{"formula": "interstitial H near the HfO2/GaAs(110) interface", "case": "6.2 Å into the GaAs from interface 2, the lower (110) face of GaAs against HfO2, bonded to 1 As + 1 Ga at charge +1, bonded to 1 Ga at charge -1", "xc": "TASK", "remark": "one site in one model; shallow levels aren't counted; its depth differs with its charge", "energetically favoured charge state with E_F at the top of the GaAs valence band [e]": 1, "stable defect charge state at E_F = E_C of GaAs [e]": -1}
{"formula": "oxygen vacancy (V_O) close to the interface of gallium-terminated GaAs(001) with Al2O3", "case": "0.1 Å into the amorphous Al2O3 from interface 2, the lower cation-terminated (001) face of GaAs against Al2O3, at a site bonded to 1 Al + 2 Ga", "xc": "DFT-HSE06", "remark": "one site in one model; shallow levels aren't counted; a lower structure may be missing", "energetically favoured charge state with E_F at the top of the GaAs valence band [e]": 2, "stable defect charge state at E_F = E_C of GaAs [e]": 0.00}
{"formula": "Ga on As's site near the interface of pseudomorphic Al0.25Ga0.75As on GaAs(001)", "case": "0.9 Å into the GaAs from interface 1, at a site bonded to 4 Ga", "xc": "DFT-r2SCAN", "remark": "one site in one model; shallow levels aren't counted", "energetically favoured charge state with E_F at the top of the GaAs valence band [e]": 0.00, "stable defect charge state at E_F = E_C of GaAs [e]": -2}